Simulation summary

## WMoN$_{2}$ in #164, under uniaxial strain of +3% in the [1$\bar{1}$00] direction
AM05 results
D(E) averaged from about 0.2 eV below to about 0.2 eV above E$_{F}$: 0.444 states/eV per atom
average band velocity magnitude at E$_{F}$: 7.212 10⁵ m/s

## AlB3As4 in Imm2, at 2 GPa
PBE+D3(BJ) results
remark: doubtful
D(E) averaged from about 0.2 eV below to about 0.2 eV above E$_{F}$: 0.117 states/eV per atom

## MnTe in #194, -1.2% biaxial strain parallel to (0001)
WC results
D(E) averaged from about 0.2 eV below to about 0.2 eV above E$_{F}$: 1.156 states/eV per atom
average band velocity magnitude at E$_{F}$: 2.385 10⁵ m/s
degree of spin polarisation around E$_{F}$: -39.71 %
largest local magnetic moment (spin contribution): 1.759 μ_B
experiment: unstrained MnTe (NiAs type, P63/mmc): ordered moment 5 μB (for Mn)

## MnFeCo$_{3}$Ni$_{3}$ in #115, -1% biaxial strain parallel to (001)
r2SCAN meta-GGA results
D(E) averaged from about 0.2 eV below to about 0.2 eV above E$_{F}$: 0.578 states/eV per atom
degree of spin polarisation around E$_{F}$: -45.53 %
largest local magnetic moment (spin contribution): 3.590 μ_B
strain energy per atom: 1.942 meV atom⁻¹
mean in-plane normal stress in the tension-positive convention: -2.903 GPa